Calculated properties

formula, space group, system, theory, result
Na2LiClBr2, P3m1, -3% biaxial strain in the (0001) plane, GW (G0W0@LDA), calculated minimum vertical band gap 6.528 eV
Tl₂SrGeI₆, #123, 1.5 GPa, GGA-PBE, calculated energy band gap 1.09 eV